Simulation summary

- wurtzite InN (P6₃mc), +0.75% shear strain between [11-20] and [0001]: r2SCAN+D3(BJ) lowest q = 0 optical phonon frequency ν_opt (minus sign if imaginary) 86.37 cm^-1
- CuKH₃ (Pm3̄m): r2SCAN lowest q = 0 optical phonon frequency ν_opt (minus sign if imaginary) 193.8 cm^-1
- V3Ru (Fm-3m): SevenNet-0 (machine-learned potential) lowest q = 0 optical phonon frequency ν_opt (minus sign if imaginary) 81.83 cm^-1
- 2H-WSe₂: PBE+D3(BJ) lowest q = 0 optical phonon frequency ν_opt (minus sign if imaginary) 26.39 cm^-1